Simulation summary

r2SCAN+rVV10 run on amorphous SiO2 film surface with an areal OH density of 4.1/nm², bis(N,N'-diisopropylacetamidinato)cobalt adsorbed on a full inhibitor layer of (dimethylamino)trimethylsilane (bound by SiMe3(NMe2) + H* → SiC3H9* + C2H7N; 2.8 per nm²), A = 1.45 nm² per cell (remark: not checked against measurements; one patch of a glass that a learned potential made; the slab has a lower form) finished: molecular adsorption energy (negative if bound) = -0.80 eV
optB88-vdW//r2SCAN+rVV10 run on disordered RuO2/Ru(0001) with 3.8 OH nm⁻², a stand-in for ruthenium's native oxide, tetrakis(dimethylamido)zirconium adsorbed, A = 1.57 nm² per cell (remark: not checked against measurements; includes a change of the surface's moments; includes a rearrangement of the surface; its electronic state is in doubt; one patch of a glass that a learned potential made) finished: molecular adsorption energy (negative if bound) = -3.48 eV
rev-vdW-DF2//r2SCAN+rVV10 run on OH-terminated monoclinic HfO2(-111) (2.3 terminal and 2.3 bridging OH nm⁻²), MoCl5 adsorbed on a full inhibitor layer of (dimethylamino)trimethylsilane (bound by SiMe3(NMe2) + H* → SiC3H9* + C2H7N; 3.1 per nm²), A = 1.31 nm² per cell (remark: not checked against measurements) finished: molecular adsorption energy (negative if bound) = -0.38 eV
optB88-vdW//r2SCAN+rVV10 run on W(110) (clean surface), tricarbonyl(cycloheptatriene)molybdenum adsorbed on a full inhibitor layer of ethanol (bound by EtOH → C2H5O* + ½ H2; 6.7 per nm²), A = 1.48 nm² per cell (remark: not checked against measurements) finished: molecular adsorption energy (negative if bound) = -0.74 eV
optB88-vdW//r2SCAN+rVV10 run on Mo(110) (clean surface), bis(ethylbenzene)molybdenum adsorbed on a full inhibitor layer of butylphosphonic acid (bound by BuPO3H2 → PC4H10O3* + ½ H2; 5.9 per nm²), less one molecule per cell,, A = 1.54 nm² per cell (remark: not checked against measurements; the reference layer relaxed to a lower form) finished: molecular adsorption energy (negative if bound) = -0.84 eV
ωB97M-V//r2SCAN+rVV10 run on amorphous Al2O3 with 7.2 OH per nm², carrying the product of O-H* + RuCpEt(CO)2 → O-RuEt(CO)2* + CpH, H2 adsorbed, 1.11 nm² cell (remark: not checked against measurements; one patch of a glass that a learned potential made; the precursor's own reaction is doubtful; the slab has a lower form) finished: molecular adsorption energy (negative if bound) = -0.07 eV
HSE06-D3(BJ)//r2SCAN+rVV10 run on wurtzite-type CoO(0001) surface with a bridging OH coverage of 5.7 nm⁻² (model of the native oxide of Co), (cyclopentadienyl)tris(dimethylamido)hafnium adsorbed, A = 1.40 nm² per cell (remark: not checked against measurements; includes a rearrangement of the surface) finished: molecular adsorption energy (negative if bound) = -1.70 eV
r2SCAN+rVV10 run on clean TiN(100) surface, RuO4 adsorbed on a full inhibitor layer of hexanethiol (bound by HexSH → C6H13S* + ½ H2; 5.6 per nm²), A = 1.78 nm² per cell (remark: not checked against measurements) finished: molecular adsorption energy (negative if bound) = -0.57 eV
rev-vdW-DF2//r2SCAN+rVV10 run on bare Cu(110), MoCl5 adsorbed on a full inhibitor layer of (dimethylamino)trimethylsilane (bound by SiMe3(NMe2) → SiC5H14N* + ½ H2; 1.9 per nm²), 1.08 nm² cell (remark: not checked against measurements; the inhibitors move aside, over an unknown barrier) finished: molecular adsorption energy (negative if bound) = -2.68 eV
r2SCAN+rVV10 run on H-covered Ru(0001) (1 ML, fcc sites), tetrakis(dimethylamido)hafnium adsorbed, A = 1.01 nm² per cell (remark: not checked against measurements) finished: molecular adsorption energy (negative if bound) = -1.17 eV
rev-vdW-DF2//r2SCAN+rVV10 run on bare Pt(111), H2 adsorbed on a full inhibitor layer of acetylacetone (enol) (bound by Hacac → C5H7O2* + ½ H2; 2.4 per nm²), 1.67 nm² cell (remark: r2SCAN+rVV10 missed its lab check on layers' densities and losses) finished: molecular adsorption energy (negative if bound) = -0.07 eV
optB88-vdW//r2SCAN+rVV10 run on amorphous Si3N4 with 4.3 × 10¹⁴ F/cm² and 4.3 × 10¹⁴ NH/cm², bis(ethylcyclopentadienyl)ruthenium adsorbed, A = 1.16 nm² per cell (remark: not checked against measurements; crowded by its periodic images; one patch of a glass that a learned potential made; the slab has a lower form) finished: molecular adsorption energy (negative if bound) = -1.07 eV
rev-vdW-DF2//r2SCAN+rVV10 run on Si0.5Ge0.5(100)-(2×1) slab with one H adsorbed on each atom of the surface dimers, MoF6 adsorbed, A = 1.22 nm² per cell (remark: not checked against measurements; an electron probably moves on adsorption; one random arrangement of the alloy) finished: molecular adsorption energy (negative if bound) = -0.59 eV
HSE06-D3(BJ)//r2SCAN+rVV10 run on OH-covered Cu2O(100) (5.6 bridging OH per nm²), a model for native Cu oxide, HfCl4 adsorbed on a full inhibitor layer of acetylacetone (enol) (bound by Hacac + OH* → C5H7O2* + H2O; 2.8 per nm²), less one molecule per cell,, A = 1.43 nm² per cell (remark: not checked against measurements) finished: molecular adsorption energy (negative if bound) = -2.16 eV
ωB97M-V//r2SCAN+rVV10 run on (0001)-oriented wurtzite ZnO with a hydroxyl-terminated surface carrying 5.6 bridged OH groups/nm², HfCl4 adsorbed on a full inhibitor layer of (dimethylamino)trimethylsilane (bound by SiMe3(NMe2) + H* → SiC3H9* + C2H7N; 2.8 per nm²), A = 1.44 nm² per cell (remark: not checked against measurements; it binds more strongly between the inhibitors; the polar slab has an unscreened field) finished: molecular adsorption energy (negative if bound) = -0.38 eV
optB88-vdW//r2SCAN+rVV10 run on Mo native oxide, modeled as a-MoO3 with 4.1 OH/nm², MoCl5 adsorbed on a full inhibitor layer of acetic acid (bound by AcOH + OH* → C2H3O2* + H2O; 4.1 per nm²), less one molecule per cell,, A = 1.46 nm² per cell (remark: not checked against measurements; a structure isn't fully relaxed; one patch of a glass that a learned potential made; the reference layer relaxed to a lower form) finished: molecular adsorption energy (negative if bound) = -1.10 eV
r2SCAN+rVV10 run on OH- and H-passivated Si(100)-(2×1) with one of each on every dimer and the OH groups lined up on a single side of the row, tricarbonyl(trimethylenemethane)ruthenium adsorbed on a full inhibitor layer of (dimethylamino)trimethylsilane (bound by SiMe3(NMe2) + H* → SiC3H9* + C2H7N; 3.4 per nm²), less one molecule per cell,, A = 1.18 nm² per cell (remark: not checked against measurements) finished: molecular adsorption energy (negative if bound) = -0.75 eV
ωB97M-V//r2SCAN+rVV10 run on amorphous WO3 with 4.1 OH per nm² (a model of tungsten's native oxide), MoO2Cl2 adsorbed on a full inhibitor layer of trimethoxy(propyl)silane (bound by Si(nPr)(OMe)3 + H* → SiC5H13O2* + CH4O; 2.0 per nm²), less one molecule per cell,, 1.46 nm² cell (remark: not checked against measurements; one patch of a glass that a learned potential made) finished: molecular adsorption energy (negative if bound) = -0.65 eV